Computed values

CsBI4 (Pnma), (001) surface
functional: DFT-r2SCAN
surface energy: 0.05 J m⁻²

LaYCo2Ru2 (P-4m2), (211)-oriented surface
functional: DFT-PBEsol
surface energy: 1.73 J m⁻²

Nb2MnFe3 (P6_3/mmc), (10-12)-oriented surface
functional: DFT-r2SCAN
surface energy: 2.71 J m⁻²

Ba2BiGaO6 (Fm-3m), (100)-oriented surface
functional: DFT-r2SCAN
surface energy: 1.05 J m⁻²

Co2CuGa4 (P4/mmm), (201) surface
functional: DFT-r2SCAN
surface energy: 1.22 J m⁻²

LiMn2Al (F-43m), (331)-oriented surface
functional: DFT-r2SCAN
surface energy: 1.54 J m⁻²

Li2Mg4BeSe6 (I-4), (112)-oriented surface
functional: DFT-r2SCAN
surface energy: 0.35 J m⁻²

Mg2VO3 (Ibam), (130) surface
functional: r²SCAN+U
surface energy: 1.53 J m⁻²